Compound; Space group; Method; Remark; ΔH_mix relative to Ru3Al2Si (Cmmm) and Ru3Al2Ge (Cmmm) [meV per atom]
Ru6Al4SiGe; C2/m, No. 12; DFT-LDA; doubtful: it includes the strain energy of another functional's geometry; 2.947